Compound; Space group; System; experimental value; Functional; Remark; Result
tetragonal silver indium selenide; -; substitutional Co impurity at the In site (CoIn), 1/8 substitution; -; r2SCAN; -; "net μ_spin per cell 2 μB; highest spin moment of any atom 2.236 μB"
monoclinic yttrium scandium antimonide Y5ScSb6; #12; substitutional Te impurity at the Sb site (TeSb) (site 2 of 2), 1/18 substitution; -; r2SCAN; -; density of states N(E) averaged over approximately E_F ± 0.4 eV 0.159 states/eV per atom
cubic scandium ruthenium germanide Sc4Ru7Ge6; #229; substitutional Si impurity at the Ge site (SiGe), 1/12 substitution; -; PBEsol; -; energy of substitution -0.42 eV
rhombohedral potassium gold arsenide K3Au3As2; #166; neutral K-on-Au antisite defect (KAu), supercell of 32 atoms; -; sX-LDA; -; "calculated max. energy gap near E_F 0.551 eV; calculated energy gap between occupied and unoccupied states 0.551 eV"
tetragonal Nb-Cu-Zn compound NbCu2Zn3; #123; (110) surface plane, 8.0 Å thick film; -; r2SCAN+SOC; -; work function Φ 4.38 eV
orthorhombic Ag-Cu-In-Bi compound AgCuIn2Bi2; #22; neutral vacant Ag site (VAg), 36-atom supercell, referenced to the pure elements; -; r2SCAN; -; E_form -0.02 eV
β-rubidium silanide; -; (100) surface plane, 13.8 Å thick film; -; PBEsol; -; γ_surf 0.18 J/m²
orthorhombic niobium iron germanide NbFeGe; #62; (100) surface plane, 12.5 Å thick film; -; r2SCAN+rVV10; -; work function Φ 5.01 eV
tetragonal Mn-Fe compound MnFe3; #123; (110) surface plane, 5.9 Å thick film; -; GAM; doubtful: the cells may be in different spin or electronic states, so their differences needn't come from the stated change; work function Φ 4.43 eV
orthorhombic Ga3Al3As2Sb4; #25; neutral As self-interstitial (As_i), supercell of 24 atoms; -; PBEsol; -; calculated energy gap between occupied and unoccupied states 0.000 eV
rhombohedral FrICl2; #166; -; -; r2SCAN; -; "lattice parameter a 6.451 Å; c 12.52 Å"
rhombohedral Pt-Ag compound PtAg3; #166; (11-20) surface plane, 8.4 Å thick film; -; HSE06; -; calculated bandgap energy 0.00 eV
monoclinic tin manganese telluride Sn2MnTe4; #12; -; -; SevenNet-l3i5 (machine-learned potential); doubtful: it relaxed to a cell whose proportions differ from the given one's by over 8%; formation enthalpy -0.15 eV atom⁻¹
tetragonal Mn2CrCGe; #140; (100) surface plane, 5.2 Å thick film; -; r2SCAN; -; "density of states N(E) averaged over approximately E_F ± 0.2 eV 0.543 states/eV per atom; spin polarisation in the vicinity of the Fermi level 7.50 %; highest spin moment of any atom 3.152 μB"
IrCo2Al3; P4/mmm; -; -; HSE12; -; "density of states N(E) averaged over approximately E_F ± 0.4 eV 0.290 states/eV per atom; spin polarisation in the vicinity of the Fermi level -31.27 %; highest spin moment of any atom 1.235 μB"
arsenopyrite-type rhodium diphosphide; #14; -; optical gap 1.0 eV (powder, 298 K, approximate, diffuse reflectance); GW (G₀W₀@r2SCAN); -; calculated bandgap energy 0.88 eV